Computed values

* amorphous HfO2 with 6.7×10¹⁴ OH/cm², reaction HfCl4 → HfCl3* + Cl* at a full inhibitor layer of isopropanol (bound by iPrOH + OH* → C3H7O* + H2O; 5.0 per nm²), A = 1.19 nm² per cell: r2SCAN+rVV10 (remark: not checked against measurements; from a constrained structure, not a true saddle; one patch of a glass that a learned potential made) TS energy relative to separated reactants 0.64 eV, Ea from the adsorbed state 1.09 eV, TS energy on the inhibited surface relative to that on the uninhibited surface, each at its best site 2.91 eV
* O-bound bis(tert-butylimido)(dimethylamido)molybdenum fragment from the reaction of Mo(NtBu)2(NMe2)2 with surface O-H (byproduct HNMe2) on amorphous Ta2O5 having 4.7 OH per nm², reaction Mo(NtBu)2(NMe2)* + H2 → MoH(NtBu)2* + HNMe2, A = 1.27 nm² per cell: HSE06-D3(BJ)//r2SCAN+rVV10 (remark: not checked against measurements; one patch of a glass that a learned potential made; the reference surface relaxed to a lower form; the slab has a lower form) Ea from the adsorbed state 1.10 eV, TS energy relative to separated reactants 1.02 eV, final-state energy with products adsorbed, relative to reactants at infinite separation -0.56 eV, overall reaction energy, separated reactants to separated products 0.75 eV, byproduct desorption energy, E_des 1.30 eV
* hydroxylated monoclinic ZrO2(-111), with 4.5 bridging OH per nm², carrying the product of O-H* + RuCpEt(CO)2 → O-RuEt(CO)2* + CpH, reaction RuEt(CO)2* + H2 → RuH(CO)2* + C2H6, A = 1.33 nm² per cell: optB88-vdW//r2SCAN+rVV10 (remark: not checked against measurements; the reference surface relaxed to a lower form) final-state energy with products adsorbed, relative to reactants at infinite separation -0.65 eV, overall reaction energy, separated reactants to separated products -0.26 eV, reaction energy from the separated reactants to the separated products, with the surface annealed -0.57 eV, byproduct desorption energy, E_des 0.39 eV
* amorphous MoO3 slab with a surface OH density of 4.1 per nm², modeling the native oxide on molybdenum, reaction [C2H3O2]* + MoCl5 → Cl* + [C2H3O2]MoCl4* at a full inhibitor layer of acetic acid (bound by AcOH + OH* → C2H3O2* + H2O; 4.1 per nm²), less one molecule per cell,, A = 1.46 nm² per cell: r2SCAN+rVV10 (remark: not checked against measurements; a structure isn't fully relaxed; an unconfirmed saddle; one patch of a glass that a learned potential made; the reference layer relaxed to a lower form) TS energy relative to separated reactants 0.40 eV
* amorphous Al2O3 slab terminated by 7.2 F per nm², tricarbonyl(trimethylenemethane)ruthenium adsorbed on a full inhibitor layer of (dimethylamino)trimethylsilane (bound by SiMe3(NMe2) → SiMe3(NMe2)*; 0.9 per nm²), A = 1.11 nm² per cell: transition-state theory on optB88-vdW//r2SCAN+rVV10 (remark: not checked against measurements; one patch of a glass that a learned potential made; the slab has a lower form; with estimated vibrations) activation energy of non-dissociative desorption at 250 °C (Arrhenius) 0.97 eV, log10 of the first-order rate constant for molecular desorption in s⁻¹ at 150 °C 6.0, log10 of the first-order rate constant for molecular desorption in s⁻¹ at 250 °C 8.2, log10 of the first-order rate constant for molecular desorption in s⁻¹ at 350 °C 9.7
* clean Cu(111), reaction Ru(tmm)(CO)3 → Ru(tmm)(CO)2* + CO* (Ru(tmm)(CO)3 = tricarbonyl(trimethylenemethane)ruthenium) at a full inhibitor layer of 1,2,4-triazole (bound by triazole → C2H2N3* + ½ H2; 5.4 per nm²), less one molecule per cell,, supercell area 1.48 nm², p_gas = 10 Pa: transition-state theory on optB88-vdW//r2SCAN+rVV10 (remark: not checked against measurements; a spectator ligand has slipped on or left its metal; from a constrained structure, not a true saddle; the inhibitors move aside, over an unknown barrier; the product can fall back, so it assumes a further step that takes 1 s; with estimated vibrations) log10 of the net rate per site in s⁻¹ at 150 °C, for this reaction in the absence of competing ones -22.5, log10 of the net rate per site in s⁻¹ at 250 °C, for this reaction in the absence of competing ones -20.8, log10 of the net rate per site in s⁻¹ at 350 °C, for this reaction in the absence of competing ones -19.5
* clean Ru(0001), reaction Ru(EtCp)2 → C14H17Ru* + H* (by C-H scission; Ru(EtCp)2 = bis(ethylcyclopentadienyl)ruthenium) at a full inhibitor layer of acetone (bound by acetone → C3H5O* + ½ H2; 4.4 per nm²), less one molecule per cell,, supercell area 1.57 nm², p_gas = 10 Pa: transition-state theory on r2SCAN+rVV10 (remark: not checked against measurements; an unconfirmed saddle; the inhibitors move aside, over an unknown barrier; with estimated vibrations) Arrhenius activation energy Ea with the adsorbed state as initial state, T = 250 °C 0.49 eV, log10 of the first-order pre-exponential factor for reaction of the adsorbed species in s⁻¹ at 250 °C 12.8, log10 of the surface reaction rate constant relative to the adsorbed state, k in s⁻¹, T = 250 °C 8.1, base-10 logarithm of the reverse rate coefficient in s⁻¹ at 250 °C 6.2, log10 of the reaction probability per surface collision at 250 °C -1.0
* Si(100)-(2×1), with one OH and one H on each dimer, and every OH on the same side of the row, reaction Si-H* + Ru(dmbd)(CO)3 → Si-Ru(CO)3(dmbd·H)* (Ru(dmbd)(CO)3 = tricarbonyl(2,3-dimethylbutadiene)ruthenium), 1.18 nm² cell, gas at 10 Pa: transition-state theory on rev-vdW-DF2//r2SCAN+rVV10 (remark: this method missed its lab check on sticking probabilities; the product can fall back, so it assumes a further step that takes 1 s; the saddle may be that of another motion; with estimated vibrations) log10 of the net rate per site in s⁻¹ at 150 °C, for this reaction in the absence of competing ones -13.3, log10 of the net rate per site in s⁻¹ at 250 °C, for this reaction in the absence of competing ones -13.6, log10 of the net rate per site in s⁻¹ at 350 °C, for this reaction in the absence of competing ones -13.9, log10 of the net rate per site in s⁻¹ at 450 °C, for this reaction in the absence of competing ones -14.1
* hydroxylated rutile SnO2(110) surface, terminal OH density 4.7 nm⁻² and bridging OH density 4.7 nm⁻², reaction O-[C3H9Si]* + MoO2Cl2 → O-MoO2Cl* + [C3H9Si]Cl at a full inhibitor layer of (dimethylamino)trimethylsilane (bound by SiMe3(NMe2) + H* → SiC3H9* + C2H7N; 2.3 per nm²), A = 1.29 nm² per cell: r2SCAN+rVV10 (remark: an unconfirmed saddle; sensitive to the slab's thickness) Si–Cl distance between the reacting atoms in the transition state 2.56 Å, Mo–O distance between the reacting atoms in the transition state 2.05 Å, Si–O distance between the reacting atoms in the transition state 2.07 Å, Mo–Cl distance between the reacting atoms in the transition state 2.66 Å
* clean Co(0001), reaction C4H7O* + H2O → butanal + OH* at a full inhibitor layer of butanal (bound by butanal → C4H7O* + ½ H2; 6.1 per nm²), A = 1.47 nm² per cell: r2SCAN+rVV10 (remark: this method missed its lab check on layers' densities and losses; a higher saddle may lie on the way) TS energy relative to separated reactants 1.26 eV, largest on-path barrier, referenced to a local minimum along the path 1.01 eV
* clean W(110), reaction MoCl5 → MoCl5* (between the inhibitors) at a full inhibitor layer of FC6H4NH2 (bound by FC6H4NH2 → C6H5NF* + ½ H2; 2.7 per nm²), A = 1.48 nm² per cell: optB88-vdW//r2SCAN+rVV10 (remark: not checked against measurements; the adsorbed precursor is ionized, so this holds only at about one per cell; the inhibitors move aside, over an unknown barrier; the top may be a constrained point on the way into the layer) Ea from the adsorbed state 2.13 eV
* bare Mo(110), reaction Mo(cht)(CO)3 → Mo(cht)(CO)2* + CO* (Mo(cht)(CO)3 = tricarbonyl(cycloheptatriene)molybdenum) at a full inhibitor layer of acetic acid (bound by AcOH → C2H3O* + O* + ½ H2; 3.9 per nm²), less one molecule per cell,, 1.54 nm² cell, gas at 10 Pa: transition-state theory on rev-vdW-DF2//r2SCAN+rVV10 (remark: not checked against measurements; a higher saddle may lie on the way; with estimated vibrations) Arrhenius activation energy Ea with the adsorbed state as initial state, T = 250 °C 0.34 eV, log10 of the surface reaction rate constant relative to the adsorbed state, k in s⁻¹, T = 250 °C 9.8, base-10 logarithm of the reverse rate coefficient in s⁻¹ at 250 °C 9.2, log10 of the gross forward rate per site in s⁻¹ at 250 °C, not corrected for the reverse reaction 4.1
* amorphous SiO2 with 4.1×10¹⁴ OH/cm², reaction CoCp(CO)2 → Co(C5H5)(CO)* + CO (CoCp(CO)2 = dicarbonyl(cyclopentadienyl)cobalt) at a full inhibitor layer of bis(dimethylamino)dimethylsilane (bound by SiMe2(NMe2)2 + H* → SiC4H12N* + C2H7N; 2.1 per nm²), A = 1.45 nm² per cell: optB88-vdW//r2SCAN+rVV10 (remark: not checked against measurements; its electronic state is in doubt; one patch of a glass that a learned potential made; the slab has a lower form) TS energy relative to separated reactants 1.39 eV, Ea from the adsorbed state 2.24 eV, TS energy on the inhibited surface relative to that on the uninhibited surface, each at its best site 0.22 eV
* clean TiN(100), reaction MoCl5 → MoCl4* + Cl* at a full inhibitor layer of isopropanol (bound by iPrOH → C3H7O* + ½ H2; 5.0 per nm²), A = 1.78 nm² per cell: rev-vdW-DF2//r2SCAN+rVV10 (remark: not checked against measurements; from a constrained structure, not a true saddle) TS energy relative to separated reactants -1.18 eV, TS energy on the inhibited surface relative to that on the uninhibited surface, each at its best site 3.65 eV
* amorphous Si3N4 surface with 4.3 NH2 nm⁻² and 4.3 NH nm⁻², HfCl4 adsorbed on a full inhibitor layer of octylphosphonic acid (bound by OctPO3H2 + NH2* → PC8H18O3* + NH3; 4.3 per nm²), A = 1.16 nm² per cell: r2SCAN+rVV10 (remark: one patch of a glass that a learned potential made; the slab has a lower form) nearest-neighbor distance from the molecule's Hf to inhibitor H 3.24 Å, height of the precursor's Hf relative to the undisturbed layer's topmost non-H atom 0.2 Å, Bader charge of the adsorbate 0.01 e
* clean Rh(111), reaction Ru(EtCp)2 → C14H17Ru* + H* (by C-H scission; Ru(EtCp)2 = bis(ethylcyclopentadienyl)ruthenium) at a full inhibitor layer of aniline (bound by aniline → C6H6N* + ½ H2; 3.0 per nm²), A = 0.99 nm² per cell: optB88-vdW//r2SCAN+rVV10 (remark: not checked against measurements; crowded by its periodic images; its electronic state is in doubt; r2SCAN+rVV10's magnetism here may be an artefact) Ea from the adsorbed state 1.90 eV
* bare cubic TaN(100), distorted, reaction Hf(NMe2)4 → C8H23HfN4* + H* (by C-H scission, on the surface's metal atoms; Hf(NMe2)4 = tetrakis(dimethylamido)hafnium) at a full inhibitor layer of bis(dimethylamino)dimethylsilane (bound by SiMe2(NMe2)2 → SiC4H12N* + C2H6N*; 1.3 per nm²), less one molecule per cell,, A = 1.54 nm² per cell: r2SCAN+rVV10 (remark: the ideal slab's distortion is peculiar to this cell) QTAIM charge of the reacting C atom at the transition state 0.10 e, QTAIM charge of the reacting H atom at the transition state -0.22 e
* dimerized (100) face of Si0.5Ge0.5 (2×1 reconstruction, every dimer atom singly H-terminated), reaction Si-H* + MoF6 → Si-MoF5* + HF, supercell area 1.22 nm², p_gas = 10 Pa: transition-state theory on r2SCAN+rVV10 (remark: this method missed its lab check on sticking probabilities; a higher saddle may lie on the way; a structure isn't fully relaxed; an electron probably moves on adsorption; one random arrangement of the alloy; with estimated vibrations) log10 of the first-order pre-exponential factor for reaction of the adsorbed species in s⁻¹ at 250 °C 12.3, log10 of the surface reaction rate constant relative to the adsorbed state, k in s⁻¹, T = 250 °C 1.8
* w-CoO(0001) with a bridging OH density of 5.7 × 10¹⁴ cm⁻² (Co native oxide model), reaction O-H* + Ru(PhEt)(Et-chd) → O-Ru(PhEt)(Et-chd·H)* (Ru(PhEt)(Et-chd) = (1-ethyl-1,4-cyclohexadiene)(ethylbenzene)ruthenium), supercell area 1.40 nm², p_gas = 10 Pa: transition-state theory on r2SCAN+rVV10 (remark: this method missed its lab check on sticking probabilities; a lower path may exist; crowded by its periodic images; the product can fall back, so it assumes a further step that takes 1 s; with estimated vibrations) log10 of the net rate per site in s⁻¹ at 150 °C, for this reaction in the absence of competing ones -7.7, log10 of the net rate per site in s⁻¹ at 250 °C, for this reaction in the absence of competing ones -8.9, log10 of the net rate per site in s⁻¹ at 350 °C, for this reaction in the absence of competing ones -9.7, log10 of the net rate per site in s⁻¹ at 450 °C, for this reaction in the absence of competing ones -10.2
* bare C54-phase TiSi2(001), (1-ethyl-1,4-cyclohexadiene)(ethylbenzene)ruthenium adsorbed, A = 1.57 nm² per cell: r2SCAN+rVV10 (remark: not checked against measurements; the adsorbed molecule has a nearly broken bond; the slab has a lower form) adsorption energy for molecular (undissociated) adsorption, negative if favorable -3.48 eV